Calculated properties

Compound	Space group	Functional	Volume [Å³/atom]
6H-CaAlSi	P63/mmc	r²SCAN	22.3